Computed values

chalcopyrite AgAlSe2 by HSE06 -> theoretical density 4.917 g cm⁻³, mean nearest-neighbour (NN) spacing 2.465 Å, cell length a 6.005 Å, c 10.97 Å, Se–neighbour distance averaged over the 4 closest atoms 2.534 Å [experiment: density = 5.07 g/cm³ (chalcopyrite, X-ray), a = 5.968, c = 10.77 Å (chalcopyrite, 298 K)]
HfTi2Fe3Ir3Ga3 [Imm2] by r2SCAN -> theoretical density 12.45 g cm⁻³, mean nearest-neighbour (NN) spacing 2.576 Å, cell length a 4.257 Å, cell length b 12.77 Å, c 6.027 Å, Ir–neighbour distance averaged over the 14 closest atoms 2.781 Å
RbKMn2F6 [I-42m] by PBEsol (remark: not the ground state) -> theoretical density 3.897 g cm⁻³, mean nearest-neighbour (NN) spacing 2.269 Å, cell length a 5.943 Å, c 8.408 Å, K–neighbour distance averaged over the 12 closest atoms 2.972 Å, Rb–neighbour distance averaged over the 12 closest atoms 2.972 Å
Hf2ZrZnP [Cmc21] by PBEsol -> theoretical density 9.654 g cm⁻³, mean nearest-neighbour (NN) spacing 2.552 Å, cell length a 3.900 Å, cell length b 10.19 Å, c 9.426 Å, Zr–neighbour distance averaged over the 4 closest atoms 2.664 Å
Sc7BiO4S8 [I4mm] by r²SCAN+D3(BJ) -> theoretical density 3.989 g cm⁻³, mean nearest-neighbour (NN) spacing 2.303 Å, cell length a 5.188 Å, c 26.11 Å, Bi–neighbour distance averaged over the 4 closest atoms 2.291 Å, Sc–neighbour distance averaged over the 4 closest atoms 2.354 Å
CuAg6Pd5Sn4 [Fmm2] by r2SCAN -> theoretical density 10.43 g cm⁻³, mean nearest-neighbour (NN) spacing 2.802 Å, cell length a 9.350 Å, cell length b 11.87 Å, c 9.858 Å, Cu–neighbour distance averaged over the 12 closest atoms 2.860 Å
ordered CdAs1.75P0.25 [P1] by HSE06 -> theoretical density 5.145 g cm⁻³, mean nearest-neighbour (NN) spacing 2.454 Å, cell length a 5.534 Å, cell length b 5.669 Å, c 10.34 Å, P–neighbour distance averaged over the 2 closest atoms 2.317 Å
MoPdSe4 [P21/c] by r2SCAN (remark: doubtful: a missing or small moment may come from starting with too little spin, or none) -> theoretical density 7.304 g cm⁻³, mean nearest-neighbour (NN) spacing 2.513 Å, cell length a 6.115 Å, cell length b 6.196 Å, c 6.219 Å, Mo–neighbour distance averaged over the 6 closest atoms 2.511 Å
Ti4Co3Ni [Amm2] by r2SCAN -> theoretical density 6.737 g cm⁻³, mean nearest-neighbour (NN) spacing 2.418 Å, cell length a 4.027 Å, cell length b 2.977 Å, c 17.56 Å, Co–neighbour distance averaged over the 11 closest atoms 2.635 Å
BaSrHf2O6 [Pm] by HSE06 -> theoretical density 5.317 g cm⁻³, mean nearest-neighbour (NN) spacing 2.053 Å, cell length a 5.888 Å, cell length b 5.683 Å, c 6.676 Å, lattice angle β of the conventional cell 108.6 degrees
Cu3Ge [P63/mmc] by r2SCAN -> theoretical density 8.825 g cm⁻³, c 4.176 Å, Cu–neighbour distance averaged over the 12 closest atoms 2.595 Å [experiment: a = 4.169, c = 7.499 Å (D0_18, phase stable above 636 C)]
LiAgCuTaTe4 [P222] by PBEsol -> theoretical density 6.062 g cm⁻³, mean nearest-neighbour (NN) spacing 2.617 Å, cell length a 5.893 Å, cell length b 6.185 Å, c 6.536 Å, Ag–neighbour distance averaged over the 4 closest atoms 2.739 Å
HfZrW2Ag2 [Imma] by r2SCAN -> theoretical density 13.07 g cm⁻³, mean nearest-neighbour (NN) spacing 2.822 Å, cell length a 4.676 Å, cell length b 4.677 Å, c 19.82 Å, Hf–neighbour distance averaged over the 14 closest atoms 3.065 Å
Pd4Te3SeI8 [Cm] by r²SCAN+D3(BJ) -> theoretical density 6.509 g cm⁻³, mean nearest-neighbour (NN) spacing 2.721 Å, cell length a 13.95 Å, cell length b 7.977 Å, c 9.356 Å, lattice angle β of the conventional cell 111.2 degrees
TaNb3Se3S3 [Pm] by r2SCAN -> theoretical density 6.782 g cm⁻³, mean nearest-neighbour (NN) spacing 2.498 Å, cell length a 6.421 Å, cell length b 3.411 Å, c 9.137 Å, lattice angle β of the conventional cell 104.1 degrees
Ba6Mo3WO18 [R3] by HSE06 -> theoretical density 6.323 g cm⁻³, mean nearest-neighbour (NN) spacing 2.064 Å, cell length a 10.13 Å, c 14.03 Å, W–neighbour distance averaged over the 3 closest atoms 1.815 Å, Mo–neighbour distance averaged over the 3 closest atoms 1.782 Å